First-principles data

## tetragonal CeMn₂Si₂ [I4/mmm]
r²SCAN results
mean Bader atomic volume of cerium: 20.3 Å^3
mean Bader atomic volume of manganese: 13.9 Å^3
mean Bader atomic volume of silicon: 20.4 Å^3